- cubic gallium arsenide (F-43m), in shear on (110) along [1-10], other stresses relaxed: HSE06 on r2SCAN geometries (remark: the same calculation in r2SCAN missed its lab check; another distortion may set in much earlier) ideal shear strength (estimated at the r2SCAN peak strain) 7.71 GPa